Calculated properties

[r2SCAN+D3(BJ)] ZnPb4S2Te3 (R3m) (remark: doubtful: it includes the strain energy of another functional's geometry): formation energy = -0.39 eV atom⁻¹